Task: estimate the r²SCAN on r²SCAN+rVV10 geometries result for an unsupported (111) nanosheet comprising 6 cationic layers of orthorhombic Pca21-ZrO2 (polar axis c, 1×2 cell, with 2 × (OH⁻ added on the positive face and H⁺ added on the negative face), doped with 2 Y for Zr and 1 O vacancy per 92 Å² cell, dopants in the middle layers) (remark: not checked against measurements).
Answer: energy of solution of cubic bixbyite Y2O3 with formation of monoclinic ZrO2 0.515 eV per Y

Task: estimate the r²SCAN on r²SCAN+rVV10 geometries result for an m-Hf0.5Zr0.5O2 (-111) slab in vacuum (P21/c, 6 cation layers) (Hf and Zr in alternate planes, bare, doped with 1 Y for Hf and 1 interstitial H per 44 Å² cell, dopants in the outermost cation layer) (remark: not checked against measurements).
Answer: ΔE_sol for host + bixbyite Y2O3 + H2O → doped host + monoclinic HfO2 -1.609 eV per Y and change in E_vac(dopant side) − E_vac(far side) due to doping -0.93 eV